amorphous form of InGaZnO4, Zn atom (neighbours O at 1.92, 1.97 and 1.98 Å; H at 1.65 and 1.75 Å; nearest metal Zn at 2.95 Å; 1.65 Å from the defect) at an O vacancy holding two H (charge +1; as two H on metals; the missing O was bonded to 3 In and 1 Zn; nearest metals Zn at 1.7 Å, In at 2.3 Å, In at 2.3 Å, In at 2.5 Å and Zn at 3.0 Å); DFT-r2SCAN (remark: a learned potential made the glass; the structure isn't a minimum in HSE06; this form is never the stable one in HSE06); net s spin on the atom (in its PAW sphere) -0.014 electrons; net p spin on the atom (in its PAW sphere) -0.003 electrons; net d spin on the atom (in its PAW sphere) 0.087 electrons
In-Ga-Zn oxide (amorphous, 1:2:1 metal atomic ratio), In atom (neighbours O at 2.08, 2.14, 2.19, 2.21 and 2.35 Å; nearest metal Ga at 2.98 Å; 2.35 Å from the defect) at an O vacancy (charge +1; the missing O was bonded to 1 In, 2 Ga and 1 Zn; nearest metals Ga at 1.9 Å, Zn at 2.0 Å, In at 2.3 Å, Ga at 2.5 Å and Ga at 3.1 Å); LAK on r²SCAN geometries (remark: a learned potential made the glass; this form is never the stable one in HSE06); net s spin on the atom (in its PAW sphere) 0.013 electrons; net p spin on the atom (in its PAW sphere) 0.011 electrons; net d spin on the atom (in its PAW sphere) 0.004 electrons
non-crystalline Ga-Zn oxide of metal composition Ga:Zn = 1:5, Ga atom (neighbours O at 1.80, 1.82, 1.83 and 1.93 Å; nearest metal Zn at 3.00 Å; 4.48 Å from the defect) at an O vacancy (charge +1; the missing O was bonded to 5 Zn; nearest metals Zn at 2.2 Å, Zn at 2.2 Å, Zn at 2.3 Å, Zn at 2.4 Å and Zn at 2.7 Å); HSE06 on r²SCAN geometries (remark: a learned potential made the glass; it may ionize in a larger cell; this form is never the stable one in HSE06); net s spin on the atom (in its PAW sphere) 0.002 electrons; net p spin on the atom (in its PAW sphere) 0.003 electrons; net d spin on the atom (in its PAW sphere) 0.001 electrons
In-Ga-Zn oxide (amorphous, 1:3:2 metal atomic ratio), Ga atom (neighbours O at 1.85, 1.86, 1.86 and 1.91 Å; nearest metal In at 3.12 Å; 4.57 Å from the defect) at an O vacancy (charge +1; the missing O was bonded to 2 In and 2 Zn; nearest metals In at 2.0 Å, Zn at 2.1 Å, Zn at 2.3 Å, In at 2.8 Å and Zn at 3.2 Å); LAK on r²SCAN geometries (remark: a learned potential made the glass; this form is never the stable one in HSE06); net s spin on the atom (in its PAW sphere) 0.007 electrons; net p spin on the atom (in its PAW sphere) 0.007 electrons; net d spin on the atom (in its PAW sphere) 0.001 electrons
In-Ga-Zn oxide (amorphous, 2:3:1 metal atomic ratio), In atom (neighbours O at 2.12, 2.16, 2.20, 2.27 and 2.45 Å; nearest metal Ga at 3.15 Å; 2.01 Å from the defect) with the most spin in its sphere at an O vacancy (charge +1; the missing O was bonded to 2 In and 2 Ga; nearest metals In at 2.0 Å, In at 2.4 Å, Ga at 2.4 Å, Ga at 2.7 Å and Zn at 3.1 Å); HSE06 on r²SCAN geometries (remark: a learned potential made the glass; it may ionize in a larger cell; this form is never the stable one in HSE06); net s spin on the atom (in its PAW sphere) 0.120 electrons; net p spin on the atom (in its PAW sphere) 0.063 electrons; net d spin on the atom (in its PAW sphere) 0.007 electrons
amorphous In-Zn oxide (In:Zn = 1:5), O atom (neighbours Zn at 1.97 Å (which has 4 O), Zn at 2.04 Å (4 O), In at 2.11 Å (5 O), Zn at 2.18 Å (4 O); H at 2.18 Å; 2.18 Å from the defect) at interstitial H (charge 0; as H on metal; nearest metals Zn at 1.6 Å, Zn at 1.8 Å, In at 2.7 Å, Zn at 2.9 Å and Zn at 2.9 Å); DFT-r2SCAN (remark: a learned potential made the glass; the structure isn't a minimum in HSE06; this form is never the stable one in HSE06); net s spin on the atom (in its PAW sphere) 0.006 electrons; net p spin on the atom (in its PAW sphere) 0.120 electrons
non-crystalline Ga-Zn oxide of metal composition Ga:Zn = 1:1, H atom (neighbours Zn at 1.67 Å (which has 3 O), Zn at 1.90 Å (4 O); nearest O at 2.24 and 2.54 Å) at interstitial H (charge 0; as H on metal; nearest metals Zn at 1.7 Å, Zn at 1.9 Å, Ga at 3.1 Å, Zn at 3.4 Å and Ga at 3.6 Å); HSE06 on r²SCAN geometries (remark: a learned potential made the glass; the structure isn't a minimum in HSE06; this form is never the stable one in HSE06); net s spin on the atom (in its PAW sphere) 0.213 electrons
In-Ga-Zn oxide (amorphous, 3:2:1 metal atomic ratio), In atom (neighbours O at 2.03, 2.05, 2.17, 2.21, 2.31 and 2.47 Å; nearest metal In at 3.07 Å; 4.82 Å from the defect) at an O vacancy (charge +1; the missing O was bonded to 2 In, 1 Ga and 1 Zn; nearest metals Ga at 2.0 Å, Zn at 2.5 Å, In at 2.7 Å, In at 3.1 Å and In at 3.6 Å); HSE06 on r²SCAN geometries (remark: a learned potential made the glass; it may ionize in a larger cell; this form is never the stable one in HSE06); net s spin on the atom (in its PAW sphere) 0.006 electrons; net p spin on the atom (in its PAW sphere) 0.002 electrons; net d spin on the atom (in its PAW sphere) 0.000 electrons